{"compound": "ordered Y2Si0.5Ge0.5S", "space_group": "I-4m2", "system": "arsenic atom occupying a germanium lattice site, site fraction 1/4", "method": "r2SCAN+SOC", "substitution energy [eV]": -1.80}
{"compound": "Ga2Zn2MgBa(11-20) surface", "space_group": "P-3m1", "system": "t_film = 8.8 Å", "method": "HSE12s", "work function [eV]": 3.43}
{"compound": "Ti2FeAl3", "space_group": "P63/mmc", "system": "(10-10) surface, 4.4 Å film", "method": "GGA-PBEsol", "work function [eV]": 3.88}
{"compound": "La5Si2Te", "space_group": "Fmmm", "system": "neutral silicon-on-tellurium antisite defect, 32-atom supercell", "method": "HISS+SOC", "density of states within about 0.4 eV of the Fermi level [states/eV per atom]": 0.841}
{"compound": "Hf2TiS2Se4", "space_group": "P-1", "method": "r2SCAN+D3(BJ)", "calculated band gap [eV]": 0.37}
{"compound": "Ga2NbTa2", "space_group": "P4/mbm", "method": "SevenNet-l3i5 (machine-learned potential)", "lowest optical phonon at the zone centre (negative if imaginary) [cm⁻¹]": 71.32}
{"compound": "ordered Sn0.125Si0.875C", "space_group": "Pmm2", "system": "germanium atom occupying a silicon lattice site (site 5 of 5), 7.14% Ge-doped", "method": "HISS+SOC", "calculated widest gap near the Fermi level [eV]": 2.347, "calculated gap between filled and empty levels [eV]": 2.347}
{"compound": "TiGeTe4", "system": "neutral tellurium-on-titanium antisite defect in a sheet, 36-atom supercell", "method": "DFT-LDA", "remark": "doubtful", "ionization potential [eV]": 4.75}
{"compound": "YScSe2", "space_group": "Cm", "method": "MACE-MPA-0 (machine-learned potential)", "elastic constant C44 [GPa]": 65.79, "Poisson's ratio (Hill average)": 0.258, "longitudinal speed of sound in a polycrystal [km/s]": 5.168, "transverse speed of sound in a polycrystal [km/s]": 2.953, "elastic Debye temperature [K]": 345.7}
{"compound": "Cu2CdGeS3Te", "space_group": "Cm", "method": "DFT-LDA", "calculated gap between filled and empty levels [eV]": 0.196}
{"compound": "GaNi2La2", "space_group": "C2/c", "method": "HSE", "density of states within about 0.2 eV of the Fermi level [states/eV per atom]": 0.531}
{"compound": "YScHf2P4", "space_group": "P2/m", "system": "As substituting for P (next to 3 Hf, 1 Sc and 2 Y), 1 in 16", "method": "GGA-PBEsol", "density of states within about 0.4 eV of the Fermi level [states/eV per atom]": 0.331}